Simulation summary

With PBEsol (partly with r²SCAN force constants) + T-matrix and Boltzmann transport, we obtain for N substituting for O (N_O) in wurtzite zinc monoxide (1 × 10²⁰ cm⁻³ neutral defects, each with 1 unpaired spin) (remark: the same calculation in r2SCAN missed its lab check; leaves out scattering by the defect's spin or reorientation; the change in the bonds probably reaches beyond the atoms calculated; the longest shear waves are probably too slow; sensitive to a small gap between the defect's levels) an average phonon-defect relaxation rate 1/τ at 0.5 THz, force-constant change only of 0.015 ns⁻¹ and an average phonon-defect relaxation rate 1/τ at 1 THz, force-constant change only of 0.26 ns⁻¹.